Calculated properties

CoPS (cobalt phosphosulfide) in Pmn21; r2SCAN+rVV10; ΔEf -0.69 eV per atom
CaMg5Zn2 in Immm; r²SCAN; ΔEf -0.11 eV per atom
Ag2Cu3 in I4/mmm; MS0 (remark: doubtful: it includes the strain energy of another functional's geometry); ΔEf 0.07 eV per atom
As2Bi3La6Sb in C2/m; MACE-MPA-0 (machine-learned potential); ΔEf -1.25 eV per atom
BiGeTe3 in P-31m; HSE06+D3(BJ); ΔEf -0.17 eV per atom
GaRu4Y5 in P4/mmm; r2SCAN+SOC (remark: doubtful: it includes the strain energy of another functional's geometry); ΔEf -0.41 eV per atom
Eu2Ge3SiZn4 in Amm2; HSE (remark: doubtful: it includes the strain energy of another functional's geometry); ΔEf -0.38 eV per atom
La2NiAl4Ge2 in I4/mmm; PET-OMat-S (machine-learned potential); ΔEf -0.63 eV per atom
Co4CrGe4Mn3 in C2/m; r²SCAN; ΔEf -0.17 eV per atom
BaSrPt2Al3 in Cm; r2SCAN+SOC; ΔEf -0.84 eV per atom
AuCu2Zn in Pmmm; r²SCAN; ΔEf -0.09 eV per atom
Pb4SSe2Sn4Te5 in C2/m; GGA-PBEsol; ΔEf -0.37 eV per atom